DFT results

Formula, System, Functional, Remark, Shortest O-Hf bond distance [Å], Distance from O to its farthest bonded Hf neighbor [Å], Substrate–adsorbate bond distance d(O–Al) [Å]
amorphous HfO₂ surface with OH at an areal density of 6.7 nm⁻², "surface O atom (bonded to 3 Hf, and to Al of the adsorbate; 2.5 Å below the adsorbate-free surface's top heavy atom) beside intact adsorbed AlHMe2, adsorbate coverage of 0.84 per nm²", r2SCAN+rVV10, "one small patch, and a learned potential made the glass", 2.21, 2.32, 1.84